SnGe2Si3N8 in C2/m, #12, +1.2% uniaxial strain along [100] / GGA-PBEsol (remark: without LO-TO splitting) / highest-frequency Γ mode without LO–TO splitting 848 1/cm
In2GaAlSb4 in Pmm2, #25 / SevenNet-l3i5 (machine-learned potential) / G_Hill 14.83 GPa / VRH Young's modulus 39.16 GPa
BaAl2HfO6 in P4/mmm, #123 / BLYP / electron band mass 0.56 m0
KCrS2 in R-3m / r²SCAN / highest spin magnetic moment among all atomic sites 3.097 Bohr magnetons; vs experiment: ordered moment 3.04 μB (for Cr, powder neutron diffraction)
hexagonal BaTiO3 in P63/mmc / GGA-PBEsol / K_0 155 GPa; vs experiment: BaTiO3 (tetragonal, P4mm): bulk modulus 168 GPa (single crystal, 298 K, Reuss value from single-crystal elastic constants)
Zr2TaNb2N5 in Imm2, #44, +3% uniaxial strain along [100], other dimensions held / r²SCAN / mean NN distance 2.224 angstrom / shortest N–neighbor distance in the first coordination shell 2.205 angstrom / longest center-to-vertex distance in the N coordination polyhedron 2.346 angstrom
Cd2SSe in R3m, #160, R3m order with 25% unlike pairs / GGA-PBE / formation enthalpy -0.62 eV/atom
MgLa2O4 in I4/mmm, #139 / SevenNet-l3i5 (machine-learned potential) / volume per atom 13.8 Å³ per atom